First-principles data

At the DFT (r2SCAN) level, Sr2IrAgN in P4/mmm shows a permittivity at 633 nm (ε1) of -5.5 and a permittivity at 633 nm (ε2) of 13.